Calculated properties

monoclinic NaAsS2 [C2/c] by AM05 (remark: doubtful: it includes the strain energy of another functional's geometry) -> enthalpy of formation -0.55 eV/atom
cubic InZnLaMg [F-43m] by DFT-r2SCAN -> average volume per atom 24.5 Å³ per atom
rhombohedral ordered In0.8Al0.2N [R3m] by GW (G₀W₀@r2SCAN) -> computed band gap 0.67 eV
cubic CdFrCl3 [Pm-3m], sheared by +0.75% between the [110] and [001] axes by PBEsol+D3(BJ)+SOC -> strain energy per atom 0.076 meV per atom, shear stress σs 0.117 GPa